Simulation summary

Eu₁₁Cd₆Sb₁₂ (space group C2/m, monoclinic), Sb-121 Moessbauer spectrometry by r2SCAN+rVV10 => mean isomer shift against InSb 0.90 mm/s
CoRhSb₆ (space group C2/m, monoclinic), Sb-121 Moessbauer spectrometry by r2SCAN => mean isomer shift against InSb -0.57 mm/s
Y8GeSb4Se3 (space group R-3m), 121Sb Mössbauer spectrum by r2SCAN+rVV10 => mean isomer shift against InSb 1.60 mm/s
Ba₁₂Sb₅P₂ (space group C2/m, monoclinic), Sb-121 Moessbauer spectrometry by r2SCAN+rVV10 => mean isomer shift against InSb 1.03 mm/s
Ti₂NiRhSb₂ (space group R3m, rhombohedral), Sb-121 Moessbauer spectrometry by r2SCAN => mean isomer shift against InSb 2.70 mm/s
klebelsbergite (Sb₄O₄(SO₄)(OH)₂), Sb-121 Moessbauer spectrometry by r2SCAN => mean isomer shift against InSb -5.02 mm/s
BaIrSb₂ (space group Cmcm, orthorhombic), Sb-121 Moessbauer spectrometry by r2SCAN+rVV10 => mean isomer shift against InSb 0.47 mm/s
Ru₉Zn₇Sb₈ (space group Fm-3m, cubic), Sb-121 Moessbauer spectrometry by r2SCAN => mean isomer shift against InSb 1.59 mm/s
CaY5Sb6 (space group C2/m), 121Sb Mössbauer spectrum by r2SCAN+rVV10 => mean isomer shift against InSb 1.25 mm/s
MoSb₂O₆ (space group P-1, triclinic), Sb-121 Moessbauer spectrometry by r2SCAN => mean isomer shift against InSb -4.79 mm/s
Ca₃In₂Sb₄ (space group Pnnm, orthorhombic), Sb-121 Moessbauer spectrometry by r2SCAN+rVV10 => mean isomer shift against InSb 0.64 mm/s
TlSbO₃ (space group P-31c, trigonal), Sb-121 Moessbauer spectrometry by r2SCAN+rVV10 => mean isomer shift against InSb 7.75 mm/s